Simulation summary

PBEsol predicts that As substituting for Ge (As_Ge) (site 2 of 3) in ordered NbWGe1.5Si2.5 (space group Pmm2) (1 in 6) has a density of electronic states g(E) within roughly 0.4 eV on either side of the Fermi level of 0.278 states/eV per atom.
HSE06+D3(BJ) predicts that ordered Hf0.2Ti0.8S0.8Se1.2 (space group P3m1) has a K0 of 47 GPa.
PET-OMat-S (machine-learned potential) gives Au substituting for Pd (Au_Pd) (site 3 of 3) in intermetallic Ti4Pd5Zn (space group P4/mmm) (1 in 20) a ΔE_sub of 0.47 eV.
PBEsol predicts that a neutral uranium-on-ruthenium antisite defect in tetragonal URuGa5 intermetallic (space group P4/mmm, No. 123) (supercell of 28 atoms) (remark: doubtful) has an average outward movement of the atoms coordinating the defect site of 0.249 Å and a largest displacement of a host atom of 0.487 Å.
BEEF-vdW predicts that K3AuBr2 (space group Immm) has a V/N of 39.9 A^3/atom.
SevenNet-l3i5 (machine-learned potential) gives AuAsO3 (space group C2/m) a shear modulus (VRH average) of 35.81 GPa, an E_VRH of 95.94 GPa, a νH of 0.340, a longitudinal sound velocity vl (polycrystalline) of 4.357 km/s, a polycrystalline transverse sound velocity of 2.147 km/s and a Debye temperature from elastic constants of 300.1 K.
PET-OMat-S (machine-learned potential) predicts that intermetallic TiTa5Pt2 (space group P-4m2) has a V/N of 17.2 A^3/atom.
LDA predicts that a neutral Al vacancy defect (Vac_Al) in gallium aluminum sulfide (GaAlS3) (space group R32) (70-atom cell) (remark: doubtful: the moment doesn't fit the electron count, so bands are partly filled on this k-mesh) has a net spin magnetisation per cell of 1.595 μB and a max. atomic spin moment ms of 0.244 μB.
r2SCAN gives intermetallic Sc2AuAl3 (10-10) (space group P63/mmc) (13.9 Å film) a density of electronic states g(E) within roughly 0.2 eV on either side of the Fermi level of 0.749 states/eV per atom.
PET-OMAD-S (machine-learned potential) predicts that zirconium platinum nitride (Zr3PtN) (space group Cmcm) (remark: without LO-TO splitting) has a highest-frequency Γ mode without LO–TO splitting of 497 cm-1.
HSE06 predicts that intermetallic Sc2PdCu2 (space group I4/mmm) has a theoretical band-gap energy of 0.00 eV.
r2SCAN+rVV10+SOC predicts that BrHSTl2 (100) (space group P21/m) (6.0 Å film) has a theoretical direct gap Eg,dir of 2.348 eV.
LDA predicts that zirconium titanium platinum silicide (Zr2TiPt4Si4) (space group Immm) (remark: doubtful: it includes the strain energy of another functional's geometry) has an E_form of -0.98 eV atom⁻¹.
MACE-MPA-0 (machine-learned potential) gives intermetallic CeAu4Zn2 (space group I4/mmm) a V/N of 19.2 A^3/atom.
PBEsol+U gives tin nickel fluoride (Sn2NiF6) (space group P-3) a max. atomic spin moment ms of 1.786 μB.
optB88-vdW predicts that a (110)-oriented surface of iron nickel arsenide (Fe2NiAs) (space group I-4) (12.9 Å film) has a theoretical band-gap energy of 0.00 eV.